Computed values

anatase-structured TiO$_2$–SnO$_2$ ordered as a (001) superlattice, alternating layers 3 and 1 cation planes thick, mechanically free | HSE06 on r2SCAN+rVV10 geometries (remark: not checked against measurements) | energy relative to 0.75 anatase TiO2 + 0.25 rutile SnO2 116.0 meV per formula unit